With r²SCAN, we obtain for dichromium carbide in P-3m1 a crystal density of 6.35 g/cc, a crystal binding energy relative to isolated atoms of 4.78 eV per atom and an electronic DOS g(E_F) of 0.715 per eV per atom.
Calculations on Chevrel-phase Mo3S4 with r2SCAN+rVV10 yield a total magnetic moment per atom of 0.0 Bohr magnetons per atom.